First-principles data

| formula | symmetry | system | method | remark | scandium-45 isotropic hyperfine constant [MHz] | axial ⁴⁵Sc HFC parameter b (A∥ = A_iso + 2b) [MHz] |
|---|---|---|---|---|---|---|
| 4H-SiC | P63mc | Sc on Si's site next to interstitial F, 4H polytype, charge -1, spin 1/2, on the quasi-cubic site of Si, about C1 symmetry, nucleus: Sc with 1 F at 2.11 Å and 4 C at 2.11 to 2.26 Å, part of the defect, 2.26 Å from the atom with the most spin | DD-PBE0 on HSE06 geometries | transition-metal guests' couplings missed their lab check; this charge is never the stable one | 33.4 | 27.8 |
| MgO | - | substitutional scandium impurity at the magnesium site, charge 0, spin 1/2, about D4h symmetry, nucleus: Sc with 6 O at 2.14 to 2.21 Å, part of the defect and with the most spin | PBEsol on HSE06 geometries | transition-metal guests' couplings missed their lab check; not a gapped ground state in this method; the orbital term is left out, and may be large | -24.5 | -22.9 |
| wurtzite AlN | P63mc | Sc on Al's site next to Ti on Al's site, charge 0, spin 1/2, about Cs symmetry, nucleus: Sc with 4 N at 2.03 to 2.09 Å, part of the defect, 3.12 Å from the atom with the most spin | HSE06 | transition-metal guests' couplings missed their lab check | -5.77 | 2.46 |